F-covered monoclinic HfO2(-111), 18.3 F atoms/nm², reaction Hf(OH)3* + F* → Hf vacancy + HfF(OH)3(g) at a top Hf atom (originally bonded to 6 F; already out on the surface, 6.3 Å from its lattice site), 1.31 nm² cell of a rebuilt version of the surface | ωB97M-V//r2SCAN+rVV10 (remark: not checked against measurements; includes a rearrangement of the surface; the surface has many rebuilt forms, and lower ones may exist; the surface is metastable, as it has a lower form) | desorption energy of the etching product: 3.70 eV
fluorinated (111) surface of cubic bixbyite In2O3, 3.4 F atoms/nm², reaction In(PEt3)* + 3 F* → In vacancy + InF3(PEt3)(g) at a top In atom (originally bonded to 3 O and 3 F), surface area of 1.78 nm² per cell | ωB97M-V//r2SCAN+rVV10 (remark: not checked against measurements; a state may be metastable) | desorption energy of the etching product: 6.15 eV
(10-14) surface of FeCl2, reaction Fe(py)2* + 2 Cl* → Fe vacancy + FeCl2(py)2(g) (py = pyridine) at a top Fe atom (originally bonded to 5 Cl), surface area of 1.50 nm² per cell | rev-vdW-DF2//r2SCAN+rVV10 (remark: not checked against measurements; includes a rearrangement of the surface; its electronic state is in doubt; the vacancy's form may be peculiar to r2SCAN+rVV10) | desorption energy of the etching product: 0.89 eV
LaF3(0001), reaction La(CF3COO)2* + F* → La vacancy + LaF(CF3COO)2(g) at a top La atom (originally bonded to 9 F), 1.33 nm² cell | rev-vdW-DF2//r2SCAN+rVV10 (remark: not checked against measurements) | desorption energy of the etching product: 5.45 eV
a-HfF4, reaction Hf(Me2amd)3* + F* → Hf vacancy + HfF(Me2amd)3(g) (Me2amd = N,N'-dimethylacetamidinate) at a top Hf atom (originally bonded to 6 F), surface area of 1.39 nm² per cell | ωB97M-V//r2SCAN+rVV10 (remark: not checked against measurements; a state may be metastable; one site of one small amorphous model) | desorption energy of the etching product: 3.18 eV
(110) surface of ZnF2, reaction Zn(NMe3)* + 2 F* → Zn vacancy + ZnF2(NMe3)(g) at a top Zn atom (originally bonded to 5 F), surface area of 1.65 nm² per cell | r2SCAN+rVV10 (remark: not checked against measurements) | desorption energy of the etching product: 4.63 eV
(111)-oriented Cu2O with a clean surface, reaction CuCl(PMe3)2* + H* (on O) → Cu vacancy holding 1 H + CuCl(PMe3)2(g) at a top Cu atom (originally bonded to 1 O), surface area of 1.24 nm² per cell | r2SCAN+rVV10 (remark: not checked against measurements; a state may be metastable; its electronic state is in doubt) | desorption energy of the etching product: 3.25 eV
β-ZrF4(100) with one added ZrF4 unit, reaction Zr(CH3COO)3* + F* → ZrF(CH3COO)3(g) at the added Zr atom (originally bonded to 6 F), 1.54 nm² cell | rev-vdW-DF2//r2SCAN+rVV10 (remark: not checked against measurements; crowded by its periodic images) | desorption energy of the etching product: 2.88 eV
α-AlF3(01-12), 5c site, reaction Al(SCH3)3* → Al vacancy + Al(SCH3)3(g) at a top Al atom (originally bonded to 5 F), surface area of 1.92 nm² per cell | RPBE//r2SCAN+rVV10 (remark: not checked against measurements; a state may be metastable) | desorption energy of the etching product: 0.86 eV
FeF3(01-12) slab at its fivefold-coordinated site, reaction Fe(acac)2* + F* → Fe vacancy + FeF(acac)2(g) at a top Fe atom (originally bonded to 5 F), surface area of 1.33 nm² per cell | r2SCAN+rVV10 (remark: not checked against measurements; a state may be metastable; crowded by its periodic images) | desorption energy of the etching product: 4.42 eV
(100) surface of AgCl, reaction Ag(CO)* + Cl* → Ag vacancy + AgCl(CO)(g) at a top Ag atom (originally bonded to 4 Cl), surface area of 1.81 nm² per cell | r2SCAN+rVV10 (remark: not checked against measurements; the whole slab distorted, so it may not be the real surface) | desorption energy of the etching product: 2.04 eV
bare alpha-Al2O3(0001), reaction Al(OiPr)3* + 3 H* (on O) → Al vacancy holding 3 H + Al(OiPr)3(g) at a top Al atom (originally bonded to 3 O), surface area of 1.37 nm² per cell | HSE06-D3(BJ)//r2SCAN+rVV10 (remark: not checked against measurements) | desorption energy of the etching product: 7.87 eV